Simulation summary

Calculations on the F-43m ZnTe(110)/F-43m AlSb(110) interface with HSE06 yield a VBO (ZnTe relative to AlSb) of -0.45 eV.